[HSE06] La₂MgO₄ (lanthanum magnesium oxide) [Cmce, No. 64]: theoretical band gap = 4.7 eV
[HSE06] NaBeAs (sodium beryllium arsenide) [P4/nmm, No. 129]: theoretical band gap = 2.0 eV